Task: estimate the RPBE//r2SCAN+rVV10 result for the reaction O-W(NtBu)2(NMe2)* + H2 → O-WH(NtBu)2* + HNMe2 (co-reactant's ligand exchange; following O-H* + W(NtBu)2(NMe2)2 → O-W(NtBu)2(NMe2)* + HNMe2; the grafted W is bonded to one O of the surface) on (101) face of α-cristobalite (SiO$_2$) bearing 4.9 single silanols (≡Si–OH) per square nanometre (A$_{cell}$ = 1.63 nm²) (remark: r2SCAN+rVV10 missed its lab check on barriers).
Answer: activation energy E$_a$ measured from the adsorbed state 1.70 eV, transition state energy E$_{TS}$ referenced to the non-interacting reactants 1.70 eV and reverse barrier from the adsorbed products 1.40 eV

Q: What does RPBE//r2SCAN+rVV10 give for the etch step (*Ge)(*GeF)2GeF + HF(g) → (*GeF)2GeF2 + *GeH (HF breaking the Ge-Ge back bond) on F-terminated Ge(110) (one F per surface Ge atom) (A$_{cell}$ = 1.36 nm²) (remark: r2SCAN+rVV10 missed its lab check on barriers)?
A: The E$_a$ (from the adsorbed state) is 1.13 eV, the transition state energy E$_{TS}$ referenced to the free reactants is 1.16 eV, the backward barrier is 0.92 eV and the overall barrier height (largest energy of any state relative to any preceding state) is 1.16 eV.